Simulation summary

| Compound | Symmetry | Case | Theory | Remark | Result |
|---|---|---|---|---|---|
| alpha-quartz silicon dioxide | - | (B$_{\mathrm{Si}}$–C$_{\mathrm{O}}$) defect complex, charge +1, atom: O with 1 C at 1.28 Å and 1 Si at 1.76 Å, 1.3 Å from the defect | PBEsol ΔSCF on r2SCAN geometries | such values missed their lab check; less sure, as charge may have moved towards the hole | ΔE$_B$(O 1s) relative to the perfect crystal 3.03 eV |
| initially bare monoclinic HfO2(-111), after replacing 6.9 O per nm² by 2 Br each | - | 1.31 nm² cell | r2SCAN+rVV10 | a rebuilt layer, which a real surface needn't reach | E$_v$ of the slab relative to E$_{vac}$ -7.53 eV; lowest unoccupied state of the slab, referenced to the vacuum level -4.55 eV |
| bare Co(0001) | - | O atom (bonded to 3 Co of the surface; one of 2 alike) of reacted O2 (split into 2 × O (on Co)), coverage 1.19 per nm² | RPBE ΔSCF on r2SCAN+rVV10 geometries | not checked against measurements; other products may be lower | O 1s BE shift from O with 2 bonded H neighbors in H$_2$O vapor (WF of the adsorbate-free surface added) -5.62 eV |
| thermal ALD, film: Al$_3$Ta, starting surface: Al$_3$Ta(110), Al-terminated, pulse sequence: Ta(CH$_3$O)$_5$, Al(CH$_3$)$_2$Cl, H$_2$ | - | doses: 10 Pa for 2 s then 100 Pa for 10 s then 100 Pa for 10 s, with 5 s purges | a mean-field microkinetic model on r2SCAN+rVV10//rev-vdW-DF2 (worse than guessing on published processes) | this model missed its lab check; the model has no sink for the precursor's carbon, so any that stays limits growth; saturation is unsure, as dense layers rebuild the surface; the cycles deposit an excess of the co-reactant's metal, with solid Al2O3 favoured; the co-reactant alone keeps depositing its own metal | net GPC (Al, 400 °C) 190 atoms/nm²; net GPC (Ta, 400 °C) 0.069 atoms/nm² |
| In$_3$AlAs$_4$ | P$\bar{4}$3m, No. 215 | Sb$_{\mathrm{Al}}$, an ordered alloy | r2SCAN+rVV10 with HSE06 band edges | - | zero-phonon line for hole capture in charge state +1 0.59 eV; lattice relaxation energy for hole capture by the +1 charge state 0.17 eV; mean phonon energy E$_{ph}$ for capture of a hole by the +1 charge state 22 meV; lower bound on the electron–phonon coupling strength (Huang–Rhys S) for hole capture at defect charge +1 7.9; classical activation energy for non-radiative capture of a hole by the defect with charge +1 0.25 eV; emission FWHM at room temperature for hole capture in charge state +1 0.23 eV |
| unsaturated bond on a C atom bonded to three Si atoms, close to the interface of Al$_2$O$_3$ on 4H-SiC(0001) | - | 1.1 Å into the 4H-SiC from interface 2, the C face, (000-1), of 4H-SiC against Al2O3 | hybrid DFT (HSE06) | one site in one model; this method failed its lab check | thermodynamic transition level ε(0/-1) relative to the 4H-SiC valence band maximum 1.27 eV; E$_C$ − E(0/-1) for 4H-SiC 1.87 eV; defect level (0/-1) above E$_V$ of a-Al$_2$O$_3$ 3.74 eV; thermodynamic transition level (0/-1), energy below the conduction band minimum of amorphous Al$_2$O$_3$ 1.70 eV |
| two-atom system of uncharged P and W in free space | - | lowest electronic state found, head-on collision, by centre-of-mass energy | scalar-relativistic MP2 | not checked against measurements; lacks spin-orbit coupling, which matters here; less sure, as one determinant describes the pair poorly | distance of closest approach at 100 eV 1.040 Å |
| Pd at an Ti site in a-Ti$_{42}$C$_{17}$N$_{41}$ | - | mean over sites | DFT (r2SCAN) | not checked against measurements; a learned potential made the glass; some hops end in hardly any well; sites were chosen for an easy hop of the host's atom | barrier to jump into a neighbouring Ti vacancy 0.50 eV |
| monoclinic zirconium oxide | - | Ge$_{\mathrm{i}}$ diffusion, path: the lowest for long-range travel within one plane, charge +4 | hybrid DFT (HSE06) | not checked against measurements | E$_m$ 2.77 eV |
| polar orthorhombic (Pca21) ZrO2 with Ce on 12.5% of the cation sites, with the dopants filling adjacent cation planes in turn, normal to the polar phase's b axis | - | stress-free, Zr28Ce4O64 cell, uniform polarization reversal with the polar and spacer layers swapping roles | HSE06 on r2SCAN+rVV10 geometries | - | theoretical energy gap (at the transition state) 4.02 eV |
| the gas-phase dissociative electron attachment e⁻ + AlMe(OSiH3) → Al(OSiH3) + CH3⁻ | - | - | ωB97M-V//ωB97X-D3(BJ) | not checked against measurements | thermochemical threshold E$_{th}$(0 K) 1.19 eV |
| the third intermediate in the aqueous cleavage of the Si-N bond of SiF3-NHSiH3 (a cluster model of silicon nitride) by HF2⁻ | - | 3 further explicit waters, etchant at 1 mol/L, associative path; at this point: adduct | B3LYP-D4/C-PCM | - | length of the Si–N bond to the leaving group 1.958 Å; internuclear separation R(Si–O) of the new bond 1.833 Å; angle θ between the newly formed bond and the bond to the leaving group (LG) 89 deg |
| cyclo[CH(SiH2)CHCHCHCH] adsorbed on Ni/Si-terminated NiSi(010) (axes b < a < c) | - | - | rev-vdW-DF2 | - | shortest Si–Ni bond length between adsorbate and surface 2.30 Å; shortest H–Ni bond length between adsorbate and surface 1.67 Å; shortest C–Si bond length between adsorbate and surface 1.92 Å; shortest C–Ni bond length between adsorbate and surface 2.15 Å; longest intra-adsorbate Si-H bond length 1.61 Å; internal Si-C bond length of the adsorbate 1.91 Å |
| amorphous In$_2$O$_3$ | - | O atom (bonded to 3 In; 2.56 Å from the defect) at an O vacancy holding one H (charge +1; as H on metal; the missing O was bonded to 4 In; nearest metals In at 2.0 Å, In at 2.1 Å, In at 2.4 Å, In at 2.4 Å and In at 3.7 Å) | HSE06 on r2SCAN geometries | such values missed their lab check; a learned potential made the glass | ¹⁷O NMR quadrupolar coupling parameter C_Q 4.70 MHz |
| Si–O bond cleavage in Si(OSiH$_3$)$_2$(OH)-OSiH$_3$ (SiO$_2$ cluster model) by HF with HCl in aqueous solution | - | 3 further explicit waters, etchant at 1 mol/L, its parts already together, associative path | ωB97M-V/SMD//B3LYP-D4 | this method missed its lab check | complexation free energy at 25 °C (reactant complex minus separated reactants) 23.2 kJ mol⁻¹; G$_{rel}$ of the 1st TS (Si–F formation with 3-fold H transfer, 25 °C, separated reactants as reference) 62.7 kJ mol⁻¹; ΔG(INT1, adduct) at 25 °C relative to separated reactants 30.5 kJ mol⁻¹; free energy of intermediate 2 (an adduct) with respect to the isolated reactants at 25 °C 43.1 kJ mol⁻¹; Gibbs energy ΔG at 25 °C of the third intermediate (an adduct) referenced to infinitely separated reactants 38.7 kJ mol⁻¹; Gibbs free energy of the fourth transition state (Si-O bond cleavage) relative to the separated reactants at 25 °C 39.0 kJ mol⁻¹ |
| GB diffusion of Cu in the Σ5 (210)[001] symmetric tilt GB of fcc Al | - | - | DFT (PBEsol) | the same calculation in r2SCAN missed its lab check | energy change on segregation from the lowest-energy site in bulk Al (negative if energetically favourable) -0.61 eV |